Simulation summary

amorphous SiO2 with one OH group to six Si (modelled as Si36O75H6), reaction Si-O + HBr → Si-Br + H-O of one molecule with one Si-O bond, at one 1.61 Å bond picked as typical, with the attacked Si bonded to 4 O, and the leaving O to 2 Si at an angle of 156° to the bond, in the product by r2SCAN+rVV10 (remark: the glass is a bond-switching model) -> Si–O distance for the scissile bond (attacked to departing atom) 2.72 angstrom, separation between the Si under attack and the incoming molecule's Br 2.21 angstrom, Br(molecule)–H(transferred) distance 3.78 angstrom, distance d(O–H) between the leaving and transferred atoms 0.97 angstrom
low-density a-InGaZnO4 (ρ = 5.53 g/cm³), In atom (neighbours O at 2.08, 2.09, 2.11, 2.12 and 2.30 Å; nearest metal Zn at 3.08 Å; 4.62 Å from the defect) at an O vacancy holding one H (charge 0; as H on metal; the missing O was bonded to 1 In, 1 Ga and 1 Zn; nearest metals Ga at 1.7 Å, Zn at 2.2 Å, In at 2.3 Å, Ga at 2.8 Å and Ga at 3.3 Å) by LAK on r2SCAN geometries (remark: a learned potential made the glass; it may ionize in a larger cell; this form is never the stable one in HSE06) -> s-projected atomic spin population (PAW sphere) 0.005 electrons, p-orbital spin population in the atom's PAW sphere 0.000 electrons, d-orbital spin population in the atom's PAW sphere 0.000 electrons
diamond cubic silicon in Fd-3m, No. 227, S_{Si}–Se_{Si}, charge +1, spin 1/2, about C3v symmetry, nucleus: Si with 3 Si at 2.33 to 2.35 Å and 1 Se at 2.41 Å, 4.77 Å from the atom with the most spin, mean of 3 alike by HSE06 (remark: probably depends on the cell's size; sensitive to the k-mesh; the isotropic part lacks core polarization) -> A_iso(²⁹Si) -11.7 MHz, b(²⁹Si) (A∥ = a + 2b) -4.50 MHz
non-crystalline In–Ga–Zn oxide with [In]:[Ga]:[Zn] = 1:3:6, O atom (of a hydroxyl; neighbours Zn at 1.90 Å (which has 4 O), Zn at 2.21 Å (5 O), In at 2.30 Å (6 O); H at 0.997 Å; 1.0 Å from the defect) at interstitial H (charge -1; as a hydroxyl; nearest metals Zn at 2.3 Å, Zn at 2.4 Å, Ga at 2.6 Å, Zn at 2.6 Å and In at 3.0 Å) by HSE06 ΔSCF on r2SCAN geometries (remark: a learned potential made the glass; metals trap two of the electrons, and in HSE06 such forms are almost never as stable as charge +1; includes a lasting rearrangement of the glass; without the cell's charged background, about 0.2 eV higher per unit of positive charge) -> ΔBE(O 1s) relative to the O mean in the defect-free film 0.13 eV
hydroxylated monoclinic ZrO2 (-111) with a bridging OH density of 4.5 nm⁻², reaction O-H* + Ta(NMe2)5 → O-Ta(NMe2)4* + HNMe2 (first ligand exchange), in-plane supercell area of 1.33 nm² by rev-vdW-DF2//r2SCAN+rVV10 (remark: not checked against measurements) -> reaction energy from separated reactants to separated products -1.29 eV, ΔE from infinitely separated reactants to infinitely separated products for the best of the sites tested -1.80 eV, ΔE_rxn from separated reactants to products still adsorbed on the surface -2.04 eV, desorption energy E_des of the gaseous product 0.76 eV
amorphous Ga-Zn mixed oxide with a molar Ga-to-Zn ratio of 1:2, Zn atom (bonded to 4 O; 3.90 Å from the defect) at an O vacancy holding two H (charge 0; as two H on metals; the missing O was bonded to 1 Ga and 3 Zn; nearest metals Ga at 1.7 Å, Zn at 2.2 Å, Zn at 2.4 Å, Zn at 2.5 Å and Zn at 3.3 Å) by r²SCAN (remark: such values missed their lab check; a learned potential made the glass; includes a lasting rearrangement of the glass) -> ⁶⁷Zn quadrupole coupling C_Q (eQV_zz/h) 16.0 MHz, electric field gradient asymmetry parameter 0.87
one Ti atom adsorbed on the Cu(110) slab with an applied equibiaxial tensile strain of 3% by transition-state theory on r2SCAN+rVV10 (remark: not checked against measurements; the adatom is metastable, as it's lower once it enters or rearranges the surface) -> surface-diffusion hop rate per path, second-lowest-barrier direction, 25 °C 2.7e-12 s⁻¹, surface-diffusion hop rate per path, second-lowest-barrier direction, 100 °C 1.9e-07 s⁻¹, surface-diffusion hop rate per path, second-lowest-barrier direction, 250 °C 0.061 s⁻¹, surface-diffusion hop rate per path, second-lowest-barrier direction, 400 °C 69 s⁻¹
CF2 on the clean diamond(100)-(2×1) surface with symmetric dimers, molecularly adsorbed at 0.99 per nm² by HSE06-D3//r2SCAN+rVV10 (remark: the same calculation in r2SCAN+rVV10 missed its lab check) -> E_ads (negative for stable adsorption) -3.76 eV
Ga7AlAs8 (gallium aluminum arsenide) in F-43m, No. 216, W_{Al}, chemically ordered alloy, elemental reservoirs (Δμi = 0 for all species) by rev-vdW-DF2 with HSE06 band edges (remark: not checked against measurements) -> formation energy with the Fermi level at midgap 3.87 eV, defect charge state q (EF at midgap) 1 e
interstitially incorporated Co in amorphous Al2SiO5, charge: 0, configurational average over supercells by r²SCAN (remark: a learned potential made the glass; an electronic state is unsure) -> Bader charge of Co at the highest-energy point of the migration path 0.26 e, total magnetic moment at the transition state of migration 2 μB, shortest interatomic distance to Co at the migration transition state 2.00 angstrom, saddle-point strain energy of the amorphous network during migration 1.35 eV
rearranged fluorinated (-111)-oriented monoclinic HfO2 surface with F, after adsorption of 0.8 × 10¹⁴ HF molecules/cm², surface area of 1.31 nm² per cell by r2SCAN+rVV10 (remark: a rebuilt layer, which a real surface needn't reach) -> valence band maximum of the slab's upper half relative to vacuum -9.51 eV, lowest empty level of the top half of the slab, measured from vacuum -3.98 eV
gaseous Mo(SiH2I)I3 by ωB97X-D3(BJ) -> permanent electric dipole moment (μ) 2.61 D
amorphous Ga-Zn oxide (Ga:Zn = 1:5), Zn atom (bonded to 4 O; 3.15 Å from the defect) at an O vacancy holding one H (charge +1; as H on metal; the missing O was bonded to 5 Zn; nearest metals Zn at 2.1 Å, Zn at 2.1 Å, Zn at 2.4 Å, Zn at 2.4 Å and Zn at 2.8 Å) by LAK on r2SCAN geometries (remark: such values missed their lab check; a learned potential made the glass) -> ⁶⁷Zn quadrupole coupling C_Q (eQV_zz/h) 18.5 MHz
InGaZnO4 (space group R3m) doped with 3.1×10²¹ cm⁻³ Sb on 25% of the Ga sites, Ga/Zn layer-ordered crystal, periodic neutral dopants on Cs sites, pristine r2SCAN cell, no SOC by HSE06 on r2SCAN geometries (remark: not checked against measurements) -> VBM shift upon doping, with host-core alignment -0.041 eV, band-unfolding weight of the VBM state 80 %, percentage contribution of antimony to the valence band maximum (VBM) 0.6 %, host-core-aligned shift of the conduction band minimum (CBM) with doping 0.884 eV, Bloch character retained by the conduction band edge 67 %, percentage contribution of antimony to the conduction band minimum (CBM) 8.9 %
wurtzite aluminum nitride, Mg_{Al}–Zn_{Al}, charge +1, spin 3/2, about C1 symmetry, nucleus: Al with 4 N at 1.87 to 1.91 Å, 1.91 Å from the atom with the most spin by DD-PBE0 on HSE06 geometries (remark: the ground state is unsure) -> ²⁷Al CQ 5.42 MHz, atomic spin population (Voronoi partitioning) -0.003 electrons
α-cristobalite SiO2(101) with 4.9 single silanols per nm², band of the Si-H stretch of SiH bonded to two N and O (one mode per cell) at the reacting site after the step O-SiMe3* + SiH(NMe2)3 → O-SiH(NMe2)2* + SiMe3(NMe2) (earlier: SiMe3(NMe2) binds at O-H and loses NMe2 as HNMe2), 1.6 nm² cell by r2SCAN+rVV10 (remark: not checked against measurements; the product may have lower forms) -> surface-normal component of the infrared intensity per cell 0.3 km/mol
palladium silicide in P-62m, No. 189, C_{i}, most stable position, C coordination: 2 Si + 3 Pd by r²SCAN (remark: rough, from a coarse k-mesh) -> relaxation volume 7.2 Å3
amorphous In-Ga oxide (In:Ga = 2:1), O atom (neighbours In at 2.11 Å (which has 5 O), In at 2.12 Å (6 O), In at 2.29 Å (5 O), In at 2.57 Å (6 O); 2.57 Å from the defect) at an O vacancy (charge 0; the missing O was bonded to 3 In; nearest metals In at 1.6 Å, In at 1.9 Å, In at 2.3 Å, In at 3.3 Å and In at 3.5 Å) by LAK on r2SCAN geometries (remark: such values missed their lab check; a learned potential made the glass) -> electric quadrupole coupling constant C_Q of the O-17 nucleus -3.18 MHz, electric field gradient asymmetry parameter 0.52
La2O3(0001) (hexagonal phase, clean surface), surface O atom (bonded to 4 La; 1.0 Å below the adsorbate-free surface's top heavy atom) beside reacted SiH2Cl2 (split into ClH2Si (on La and O) and Cl (on La)), adsorption density 0.83 nm⁻² by PBEsol ΔSCF on r2SCAN+rVV10 geometries (remark: its lab check passed, but had no case like this; the substrate's O line converged slowly; other products may be lower; a little less sure, as it converged slowly) -> binding energy offset of the oxygen 1s photoemission peak from the substrate's own peak -0.17 eV
zinc blende gallium arsenide, Zn_{Ga}–Va_{Ga}, total magnetization (μB): 0 for q = -2, 1 for q = -3 by r²SCAN (remark: the same atoms are lower as another defect; the spin is unsure; the pair isn't bound at some charges; such values missed their lab check) -> relaxation energy in charge state -2, from the equilibrium geometry of charge state -3 0.05 eV, Huang–Rhys S of the final charge state -2 after a vertical transition at the geometry of charge state -3 4.2, accepting-mode phonon energy ħΩ for charge state -2, along the -2/-3 configuration coordinate 9 meV, relaxation energy in charge state -3, from the equilibrium geometry of charge state -2 0.06 eV, Huang–Rhys S of the final charge state -3 after a vertical transition at the geometry of charge state -2 4.7, accepting-mode phonon energy ħΩ for charge state -3, along the -2/-3 configuration coordinate 10 meV
beta-Ga2O3 in C2/m, Re on Ga's site, charge +3, spin 1/2, on the Ga site with 6 O at a mean 2.00 Å, about Cs symmetry, nucleus: O with 3 Ga at 1.94 to 2.15 Å and 1 Re at 2.02 Å, 2.02 Å from the atom with the most spin, mean of 2 alike by HSE06 -> isotropic hyperfine parameter a for ¹⁷O -1.29 MHz, A_dip(¹⁷O) (A∥ = A_iso + 2A_dip) -6.05 MHz, e²qQ/h for ¹⁷O -2.60 MHz, asymmetry parameter η 0.60, atomic spin population (Voronoi partitioning) 0.041 electrons, p-orbital spin population in the atom's PAW sphere 0.018 electrons
amorphous In-Ga oxide (In:Ga = 1:5), Ga atom (bonded to 4 O at 1.82 to 1.89 Å) (the highest in coupling of 4 such), defect-free, quenched sample 4 by r2SCAN with semicore states (remark: such values missed their lab check; a learned potential made the glass) -> C_Q(⁷¹Ga) 18.4 MHz
amorphous In-Zn mixed oxide with a molar In-to-Zn ratio of 2:1, O atom (bonded to 2 In and 2 Zn; 2.70 Å from the defect) at an O vacancy with one H 2.8 Å away (charge -1; as H on metal; the missing O was bonded to 3 In; the metals nearest to the vacant site are In at 1.4 Å, Zn at 2.0 Å, Zn at 2.4 Å, In at 2.5 Å and Zn at 3.2 Å) by r²SCAN (remark: such values missed their lab check; a learned potential made the glass; the structure isn't a minimum in HSE06; it may ionize in a larger cell; metals trap two of the electrons, and in HSE06 such forms are almost never as stable as charge +1) -> electric quadrupole coupling constant C_Q of the O-17 nucleus -2.26 MHz, electric field gradient asymmetry parameter 0.36
one N atom on free-standing monolayer h-BN with a four-atom hole (one N and its three neighbours) whose 6 rim atoms each carry one H by r2SCAN+rVV10 (remark: not checked against measurements; roughly relaxed, and needn't be a minimum or a saddle) -> E_rel at the neck of the widest channel, free-atom reference 0.42 eV
clean surface of Al2O3 in the amorphous phase, C atom (in CH3; bonded to 3 H, and to Al of the surface) of reacted InMe3 (split into C2H6In (on O) and CH3 (on Al)), adsorption density 0.90 nm⁻² by r2SCAN ΔSCF on r2SCAN+rVV10 geometries (remark: not checked against measurements; one small patch, and a learned potential made the glass; other products may be lower) -> C 1s core-level shift (CLS) referenced to C with 3 H and one In as bonded neighbors in the free TMIn molecule -0.33 eV, initial state contribution to the C 1s XPS shift relative to C bonded to 3 H and In in InMe3 vapour 0.11 eV, ΔBE_FS(C 1s) vs. C bonded to 3 H and In in gas-phase In(CH3)3 -0.44 eV
tantalum nitride in P-6m2, No. 187, lanthanum impurity atoms dissolved, chemical potentials bounded by the elemental phases or spontaneous vacancy formation, competing compounds not considered by r²SCAN (remark: this method missed its lab check; a structure wasn't relaxed in its final electronic state; may not be converged with the cell's size; this route is in doubt) -> Ta-rich equilibrium activation enthalpy of diffusion via V_Ta, with its most stable site as the zero of energy 6.06 eV, activation energy for Ta-vacancy-mediated diffusion at equilibrium under N-rich conditions, referenced to the most stable site 3.41 eV
adsorbate-free Ge(100) with buckled Ge-Ge dimers in a p(2×2) arrangement, W atom (in F4W; bonded to 4 F, and to 3 Ge of the surface) of the adsorbed product of the step WF5* → WF4* + F* (earlier: WF6 dissociates at its bond to F), adsorption density 0.78 nm⁻² by r2SCAN+rVV10 (remark: the product may have lower forms) -> minimum W–F bond length 1.84 angstrom, length of the longest tungsten–fluorine bond 1.93 angstrom, min. W-Ge bond length (to surface) 2.62 angstrom, maximum bond length r_max(W–Ge_surf) 2.87 angstrom, vertical position with respect to the top non-H surface atom prior to adsorption 0.9 angstrom
Mo(110), with half a layer of O in threefold hollows (2×1), reacted Ti(OiPr)4 (split into C9H21O3Ti (on Mo and O) and C3H7O (on Mo)), coverage 0.55 per nm² by r2SCAN on r2SCAN+rVV10 geometries (remark: other products may be lower) -> work function of the adsorbate-covered surface 4.04 eV
In2O3 with an amorphous structure, O atom (bonded to 4 In; 2.94 Å from the defect) at an O vacancy (charge +2; the missing O was bonded to 3 In; nearest metals In at 2.1 Å, In at 2.2 Å, In at 2.4 Å, In at 2.8 Å and In at 3.3 Å) by LAK on r2SCAN geometries (remark: such values missed their lab check; a learned potential made the glass) -> electric quadrupole coupling constant C_Q of the O-17 nucleus 2.59 MHz
zinc-blende GaP in F-43m, interstitial H, net spin 0 μB at charge +1 and 1 μB at charge 0, in a metastable form at charge 0 by r²SCAN (remark: one charge is never the lowest (negative U); other motions may carry the capture; such barriers missed their lab check, and real ones can be far lower) -> Marcus-theory energy barrier to electron capture, initial charge +1 0.04 eV
hafnon (hafnium silicate), N_{O}–Va_{O}, charge +3, atom: N with 1 O at 1.57 Å, 1 Si at 1.81 Å and 2 Hf at 2.24 to 2.34 Å, part of the defect by r2SCAN ΔSCF (remark: such values missed their lab check) -> N 1s core-level binding energy shift relative to substitutional N on the O site in charge state -1 5.38 eV, N 1s BE shift due to initial-state effects, relative to the N-on-O defect at q = -1 5.24 eV, final-state contribution to the N 1s core-level shift relative to N on the O site in charge state -1 0.14 eV
Mn/Pt(111) (single adatom, 3% biaxial compression) by RPBE (remark: the same calculation in r2SCAN+rVV10 missed its lab check on metal adatoms) -> E_ads (vs. isolated atom, negative = bound) -3.440 eV